Simulation summary

With r²SCAN, we obtain for the (010) surface of Ba2Cu(OH)6 (space group P21/c) (ending in H over half a plane of O4H2 and BaH) a γ_surf of 0.56 J/m².
Calculations on the (101) facet of HoMgSn (space group I4/mmm, no. 139) (terminated by half a plane of Mg over Ho) with r²SCAN yield a γ_surf of 1.35 J/m².
With r²SCAN+rVV10, we obtain for the (010) surface of Sb2Te2S (space group Pnma) (ending in Sb2Te2S over Sb2Te2S) a γ_surf of 0.30 J/m².
With r²SCAN, we obtain for the (100) facet of Y₂Ti₃Si₄ (space group P2₁/c, no. 14) (terminated by Si over Y) a γ_surf of 1.50 J/m².